In2GaAlP4 (space group Cm) (-3.6% biaxial strain in the (100) plane) was studied in evGW0@PBEsol, where its calculated Eg^dir equals 1.748 eV. CdSiN₂ (space group I-42d) (at 6 GPa) was studied in HSE06, where its calculated Eg^dir equals 3.851 eV. ScGaAl₂N₄ (space group Cmmm) (+2% biaxial strain parallel to (100)) was studied in LDA, where its calculated Eg^dir equals 2.176 eV. CsSrH₂F (space group P4/mmm) (constrained to the CsCaH₂F lattice) was studied in r²SCAN, where its calculated Eg^dir equals 2.899 eV.